Within PBEsol, tetragonal S4 Sn1 Ti1 (I-4) (periodic 1/1 multilayer) is found to have a computed electronic band gap of 0.89 eV. Within HSE06, MnPtS4 (C2/m) (remark: doubtful: the gap is so narrow that the bands may be crossed or inverted) is found to have a computed electronic band gap of 0.12 eV. HfZrB (P2/m) (1 + 1 superlattice) was studied in r2SCAN, where its computed electronic band gap equals 0.00 eV. KRbInCuCl6 (F-43m) (1 + 1 superlattice) was studied in r2SCAN+D3(BJ) (remark: doubtful: the gap is so narrow that the bands may be crossed or inverted), where its computed electronic band gap equals 0.10 eV. Within GW (G0W0@HSE06), monoclinic Ge2 N4 O1 S1 Si2 (Cm) (periodic 2/2 multilayer) is found to have a computed electronic band gap of 6.00 eV. CrFeIr2 (Pmm2) (1 + 1 superlattice) was studied in LDA, where its computed electronic band gap equals 0.00 eV. L12 Pd3Sn (Pm-3m) was studied in HISS, where its computed electronic band gap equals 0.00 eV. Within mTASK, B19 TiPd is found to have a computed electronic band gap of 0.00 eV. orthorhombic Au2 Li2 S1 Se1 (Amm2) (periodic 1/1 multilayer) was studied in HSE06, where its computed electronic band gap equals 1.80 eV. tetragonal O4 Sn1 V1 (P-42_1m) (periodic 2/2 multilayer) was studied in optB86b-vdW+SOC (remark: doubtful: the gap is so narrow that the bands may be crossed or inverted), where its computed electronic band gap equals 0.13 eV. Within MS-B86bl, cubic Ir1 Nb1 Ni4 (F-43m) is found to have a computed electronic band gap of 0.00 eV. tetragonal Al3 Bi1 Te2 (I4/mmm) was studied in SCAN, where its computed electronic band gap equals 0.00 eV. cubic Pb1 Sn1 Ti6 (F4_132) (periodic 2/2 multilayer) was studied in HSE06, where its computed electronic band gap equals 0.00 eV. Cs3RbK2BiAs (P3m1) (1 + 1 superlattice) was studied in HSE06, where its computed electronic band gap equals 0.43 eV. hexagonal Hf1 Ti3 (P6_3/mmc) was studied in HSE06, where its computed electronic band gap equals 0.00 eV. tetragonal Cr1 Nb2 Rh1 (P4/mmm) was studied in r2SCAN-L, where its computed electronic band gap equals 0.00 eV. AuIn2Sn2Sb (P2/c) (2 + 2 superlattice) was studied in HSE06, where its computed electronic band gap equals 0.00 eV. tetragonal Ta2 V1 (P4/mmm) was studied in HSE06, where its computed electronic band gap equals 0.00 eV. Within rev-vdW-DF2, MnNiSe2 (P-4m2) is found to have a computed electronic band gap of 0.00 eV. Within GW (G0W0@PBE), NaLiTa2O6 (R3) (1 + 1 superlattice) is found to have a computed electronic band gap of 5.03 eV. Within HSEsol, 4H-GeC (P63mc) is found to have a computed electronic band gap of 2.96 eV. Within PBEsol, Co2ZrSiGe (Cmmm) (1 + 1 superlattice) is found to have a computed electronic band gap of 0.00 eV. orthorhombic Ni2 Pd2 Si1 (Cmmm) (periodic 1/1 multilayer) was studied in LDA, where its computed electronic band gap equals 0.00 eV. orthorhombic Si1 Ti1 Zr1 (Pma2) (periodic 2/2 multilayer) was studied in HSE06, where its computed electronic band gap equals 0.00 eV. Within PBE0@PBE, triclinic Br1 C2 Cl1 La2 N4 (P-1) (periodic 2/2 multilayer) is found to have a computed electronic band gap of 6.07 eV. Within MGGAC, fergusonite LuTaO4 (C2/c) is found to have a computed electronic band gap of 4.77 eV. hexagonal As2 Au2 Ba1 Sr1 (P-6m2) (periodic 2/2 multilayer) was studied in PBEsol+D3, where its computed electronic band gap equals 0.00 eV. MnWP2 (P63/mmc) was studied in PBEsol+DMFT, where its computed electronic band gap equals 0.00 eV. orthorhombic Pb1 S2 (Pnnm) was studied in r2SCANh, where its computed electronic band gap equals 1.25 eV. hexagonal Al2 Nb1 Pd4 Ti1 (P-6m2) (periodic 1/1 multilayer) was studied in PBEsol, where its computed electronic band gap equals 0.00 eV. orthorhombic Al2 Co2 Cu1 In2 Ni1 (Pmm2) (periodic 1/1 multilayer) was studied in HSE06, where its computed electronic band gap equals 0.00 eV. Within HSE12, NbSeS (P3m1) (3 + 3 superlattice) is found to have a computed electronic band gap of 0.00 eV.